LAK on r2SCAN geometries run on Ga₂O₃ with an amorphous structure, O atom (of a hydroxyl; neighbours Ga at 1.88 Å (which has 4 O), Ga at 1.99 Å (5 O); H at 0.983 Å; 0.98 Å from the defect) at interstitial H (charge +1; as a hydroxyl; nearest metals Ga at 2.4 Å, Ga at 2.5 Å, Ga at 2.7 Å, Ga at 3.1 Å and Ga at 3.3 Å) (remark: such values missed their lab check; a learned potential made the glass; includes a lasting rearrangement of the glass; the sign means little, as η is near 1) finished: oxygen-17 quadrupolar coupling C_Q = 6.11 MHz, asymmetry ηQ of the quadrupole coupling tensor = 0.94
r2SCAN+rVV10 run on hydroxylated (-111) surface of monoclinic HfO₂ with 2.3 terminal OH/nm² and 2.3 bridging OH/nm², gain peak (mostly the C-N stretch of NH bonded to C and Hf) in the infrared difference spectrum (after less before, reacting groups only, field normal to the surface, 20 cm-1 line width) of the step OH* + aniline → NHPh* + H2O, 1.3 nm² cell (remark: not checked against measurements; the product may have lower forms) finished: increase in IIR per cell, reported as one line of the same peak amplitude = 34 km/mol
ωB97M-V//r2SCAN+rVV10 run on amorphous SiO₂ with 4.1 OH/nm², trimethylaluminium adsorbed on a full inhibitor layer of (dimethylamino)trimethylsilane (bound by SiMe3(NMe2) + H* → SiC3H9* + C2H7N; 2.8 per nm²), 1.45 nm² cell (remark: not checked against measurements; one patch of a glass that a learned potential made; the slab has a lower form) finished: non-dissociative adsorption energy (negative if bound) = -0.62 eV
RPBE + defect scattering theory run on cubic Al₃Li in No. 221, interstitial carbon (remark: not checked against measurements) finished: residual resistivity per atomic percent in the dilute limit = 10.1 μΩ cm per at.%
detailed balance with unit sticking on optB88-vdW//rev-vdW-DF2 run on CH₂NH on tetragonal MoSi₂(112) with Si termination (remark: the same calculation in rev-vdW-DF2 missed its lab check on binding energies) finished: base-10 logarithm of the desorption rate constant in s⁻¹ at 200 °C = -0.4, base-10 logarithm of the desorption rate constant in s⁻¹ at 300 °C = 2.7, base-10 logarithm of the desorption rate constant in s⁻¹ at 400 °C = 4.8
r2SCAN run on non-crystalline In-Ga oxide of metal composition In:Ga = 1:1, 12 O atoms (those within 4 Å of the defect) at interstitial H (charge -1; as H on metal; nearest metals In at 1.8 Å, Ga at 2.7 Å, In at 2.8 Å, Ga at 2.9 Å and Ga at 3.1 Å) (remark: not checked against measurements; a learned potential made the glass; usually not the lowest form at this charge; without the cell's charged background, about 0.2 eV higher per unit of positive charge) finished: mean O 1s ΔBE (initial state, same atoms, defective minus defect-free) = -0.06 eV
r2SCAN-D4//ωB97X-D3(BJ) run on Mn(CO)₅ + Cl⁻ channel of DEA to gaseous MnCl(CO)₅ (remark: not checked against measurements) finished: thermodynamic energy threshold E_thr at 0 K = -0.52 eV
transition-state theory on rev-vdW-DF2//r2SCAN+rVV10 (no better than guessing on published processes) run on clean W(110) compared with amorphous SiO₂ with an OH density of 4.1 nm⁻², initial uptake of tetrakis(dimethylamido)zirconium after the inhibitor bis(dimethylamino)dimethylsilane (100 Pa; a layer with a one-molecule gap in each cell wherever it stays), precursor at 10 Pa (remark: this method missed its lab check on sticking probabilities; first steps on ideal surfaces, not a film's selectivity; one patch of a glass that a learned potential made; the slab has a lower form; this approach missed its lab check on selectivity; uptake on SiO2 may be too high; uptake on W(110) may be too high) finished: orders of magnitude by which uptake on W(110) is faster than on SiO₂ at 150 °C = 0.0, orders of magnitude by which uptake on W(110) is faster than on SiO₂ at 250 °C = 0.0
rev-vdW-DF2 run on ZrSi2 in Cmcm, (010) surface, outer planes as cut: Zr/Si2/Zr/Si at depths of 0.0/2.1/4.3/5.0 Å, axes: 3.7 × 14.8 × 3.7 Å (remark: not checked against measurements) finished: γ_surf (at mid-range chemical potentials) = 3.63 J m⁻², γ_surf (Si-poor limit) = 3.57 J m⁻², γ_surf (Si-rich limit) = 3.70 J m⁻²
r2SCAN run on amorphous oxide of indium and magnesium, metal atomic ratio 5:1 (remark: a learned potential made the glass; not checked against measurements; sensitive to soft modes) finished: ionic part of the static dielectric constant = 10.7
HSE06 ΔSCF on r2SCAN+rVV10 geometries run on bare MgO(100), C atom (in C2H3O2; bonded to 2 O and C) of reacted acetic acid (split into C2H3O2 (on Mg) and H (on O)), coverage 0.71 per nm² (remark: not checked against measurements; other products may be lower; less sure, as electrons probably drifted into a level that the hole pulls down) finished: C 1s binding energy shift relative to C bonded to 2 O and C in gas-phase AcOH = -2.36 eV
harmonic transition-state theory on r2SCAN+rVV10//rev-vdW-DF2 run on Al(C₂H₅)₃F* dissociation to Al(C₂H₅)₃* + F* on the RhAl(110) surface exposing both Al and Rh (remark: the same calculation in rev-vdW-DF2 missed its lab check on barriers) finished: lg(k_rev/s⁻¹) at 300 °C, site-normalised, unit coverages = 12.4
r2SCAN+rVV10//rev-vdW-DF2 run on CH₃OH(a) → CH₃(a) + OH(a), TiN(100), N/Ti termination (remark: the same calculation in rev-vdW-DF2 missed its lab check) finished: Ea from the adsorbed reactant = 1.15 eV, TS energy vs. gas-phase reactant = 0.31 eV
ωB97M-V//PBE0-D3(BJ) run on gas-phase reaction SiMe2(OMe)2 + H2O → SiMe(OH)(OMe)2 + CH4 finished: ΔH_rxn at 298 K = -112.0 kJ mol⁻¹, G(products) − G(reactants) at 298 K and 1 bar = -111 kJ mol⁻¹, G(products) − G(reactants) at 500 K and 1 bar = -110 kJ mol⁻¹, G(products) − G(reactants) at 700 K and 1 bar = -108 kJ mol⁻¹
r2SCAN-D4//ωB97X-D3(BJ) run on SiH₂ + I⁻ channel of DEA to gaseous SiH₂I (remark: not checked against measurements) finished: thermodynamic energy threshold E_thr at 0 K = -0.36 eV
RPBE run on AlN in No. 186, ordered alloy formed by replacing 1 out of every 8 Al atoms with B, wurtzite structure, neutral Al7BN8 cell of symmetry P3m1, in tension along [0001], other stresses relaxed finished: true stress at 1% tensile strain = 3.30 GPa, true stress at 2.5% tensile strain = 8.36 GPa, true stress at 5% tensile strain = 16.6 GPa, true stress at 6.2% tensile strain = 20.2 GPa, true stress at 7.5% tensile strain = 23.6 GPa, true stress at 8.1% tensile strain = 24.5 GPa